Computed values

1. a-InGaZnO4 at a low density of 5.24 g/cm³, O atom (bonded to 1 In, 1 Ga and 1 Zn; 3.56 Å from the defect) at an O vacancy (charge 0; the missing O was bonded to 1 Ga and 3 Zn; nearest metals Ga at 1.6 Å, Zn at 1.7 Å, Zn at 2.5 Å, Zn at 2.6 Å and Zn at 3.7 Å): HSE06 on r²SCAN geometries (remark: such values missed their lab check; a learned potential made the glass) ¹⁷O NMR quadrupolar coupling parameter C_Q 5.01 MHz